| Compound | System | Method | Remark | log10 of the uptake selectivity for Mo(110) over ZrO2 (ratio of rates) at 250 °C |
|---|---|---|---|---|
| clean Mo(110) vs. hydroxylated m-ZrO2(-111) with 4.5 bridging OH/nm² | initial uptake of MoCl5 after the inhibitor acetylacetone (enol) (100 Pa; a layer with a one-molecule gap in each cell wherever it stays), partial pressure of the precursor: 10 Pa | transition-state theory on r2SCAN+rVV10 (no better than guessing on published processes) | this method missed its lab check on sticking probabilities; first steps on ideal surfaces, not a film's selectivity; this approach missed its lab check on selectivity; uptake on Mo(110) may be too high; uptake on ZrO2 may be too high | 0.3 |